4H-carborundum in P63mc, Y dopant on a C site (YC), 4H, C k site, +3 charge state, off-center Y, resembling a vacancy–interstitial pair, free-carrier scattering neglected, defect concentration 1×10²⁰ cm⁻³ | PBEsol (partly with r2SCAN force constants) + T-matrix and Boltzmann transport (remark: the same calculation in r2SCAN missed its lab check on dopants that give free carriers; the defect's scattering is probably a little low; from a small supercell, whose images affect the defect strongly; sensitive to a small gap between the defect's levels) | lattice thermal conductivity perpendicular to the c axis at 300 K: 113 W/(m·K) | κL ∥ c at 300 K: 113 W/(m·K)